DFT results

r²SCAN+rVV10 predicts that Cd2Ca4As2Se3 (P-3m1, #164) has a volume of 25.0 Å³/atom.
DFT-r2SCAN gives AlGa2InHg2S8 (C2, #5) a density of 4.67 g/cm³, an energy above competing phases of 15 meV/atom and a cohesive energy of 3.32 eV/atom.
r²SCAN+rVV10 predicts that VSbO5(100) (P2/c, #13) has a semilocal ionisation energy of 8.36 eV and a semilocal electron affinity of 6.62 eV.
r²SCAN+U gives Mn5Y6CaO18 (P2_1, #4) a volume of 11.6 Å³/atom.
DFT-r2SCAN predicts that LiSi6N4(012) (P1, #1) (remark: may be polar) has a surface energy of 1.79 J/m2.
DFT-r2SCAN gives FePd (C2/m) a largest atomic moment of 3.22 μB, a magnetisation of 1.44 T, a size of the spin polarisation at Fermi level of 60 % and a lead of parallel spins over the best other order of 39 meV per magnetic atom. In the lab, FePd (CuAu (L1_0) type, ordered, P4/mmm) shows an ordered moment of 2.9 μB (for Fe, extrapolated to 0 K, neutron diffraction and magnetization). In the lab, FePd (P4/mmm) shows a saturation magnetisation of 1.382 T.
DFT-r2SCAN predicts that PN2H (P2_12_12_1, #19) has a formation energy of -0.48 eV/atom.
DFT-r2SCAN gives GdGe26Si26P (R3m, #160) a net magnetic moment of 0.00 μB/atom.
derived from HSE06, and from the study of self-trapping (r²SCAN+rVV10, with the carrier's self-interaction removed) gives V2Mg3O8 (Cmce, #64) a calculated band gap less the depth of the self-trapped hole's level of 3.31 eV.
DFT-r2SCAN predicts that CuNi3 (R-3m, #166) has a density of 9.29 g/cm³, an energy above competing phases of 14 meV/atom, a cohesive energy of 4.43 eV/atom and a states at Fermi level of 0.95 per eV per atom.
DFT-r2SCAN predicts that BeMn15Ca7BaP16 (Cm, #8) has a calculated band gap of 0.39 eV.
RPBE predicts that Pd6AsS(101) (C2, #5) has an adsorption energy of H by RPBE of -0.09 eV.